Computed values

Mg$_2$Cd$_2$HgTe$_5$ in R3m, rhombohedral | MACE-MPA-0 (machine-learned potential) | shear modulus (Hill average): 12.31 GPa | Young's modulus (Hill average): 32.86 GPa | elastic constant C11: 54.22 GPa | elastic constant C12: 25.60 GPa | elastic constant C13: 20.50 GPa | elastic constant C33: 55.45 GPa
Y$_2$Ga$_3$Al$_3$N$_8$ in Pm, monoclinic | PET-OMat-S (machine-learned potential) | shear modulus (Hill average): 68.52 GPa | Young's modulus (Hill average): 177.9 GPa | highest zone-centre vibration of the computed cell: 737.2 cm⁻¹
YLuSc$_2$O$_6$ in R3, rhombohedral | DFT-PBEsol | shear modulus (Hill average): 73.99 GPa | Young's modulus (Hill average): 193.5 GPa | elastic constant C11: 298.8 GPa | elastic constant C12: 149.7 GPa | elastic constant C13: 109.2 GPa | elastic constant C33: 212.3 GPa
Hf$_2$Pt$_5$NiSi$_8$ in Pm, monoclinic | SevenNet-l3i5 (machine-learned potential) | shear modulus (Hill average): 17.95 GPa | Young's modulus (Hill average): 51.90 GPa | Poisson's ratio (Hill average): 0.446 | longitudinal speed of sound in a polycrystal: 4.159 km/s | transverse speed of sound in a polycrystal: 1.302 km/s | elastic Debye temperature: 175.8 K
MgSn$_2$PbO$_4$ in I4mm, tetragonal | SevenNet-l3i5+D3(BJ) (machine-learned potential) | shear modulus (Hill average): 15.15 GPa | Young's modulus (Hill average): 39.39 GPa | elastic constant C11: 144.3 GPa | elastic constant C12: 1.70 GPa | elastic constant C13: 8.86 GPa | elastic constant C33: 31.50 GPa
HfTiV$_2$Zn$_{12}$ in I4/mmm, tetragonal | PET-MAD-S 1.6 (machine-learned potential) | shear modulus (Hill average): 58.41 GPa | Young's modulus (Hill average): 148.5 GPa | highest zone-centre vibration of the computed cell: 269.2 cm⁻¹ | energy of mixing from TiVZn6 and HfVZn6 in the P4/mmm structure: 2.202 meV/atom
B1 AgBr | DFT-PBE | shear modulus (Hill average): 8.62 GPa | Young's modulus (Hill average): 24.09 GPa | elastic constant C11: 53.04 GPa | elastic constant C12: 31.82 GPa | elastic constant C44: 7.50 GPa | Poisson's ratio (Hill average): 0.397; vs experiment: shear modulus 8.8 GPa, Young's modulus 24.7 GPa, C11 56.2 GPa (rock salt, single crystal), C12 33 GPa (rock-salt, single crystal, 300 K), C44 7.2 GPa (rock-salt, single crystal, 300 K), Poisson's ratio 0.401 (treated as isotropic solid)
W$_2$MoSi$_6$ in C222, orthorhombic | SevenNet-l3i5 (machine-learned potential) | shear modulus (Hill average): 76.33 GPa | Young's modulus (Hill average): 204.2 GPa | Poisson's ratio (Hill average): 0.337 | longitudinal speed of sound in a polycrystal: 6.024 km/s | transverse speed of sound in a polycrystal: 2.985 km/s | elastic Debye temperature: 417.7 K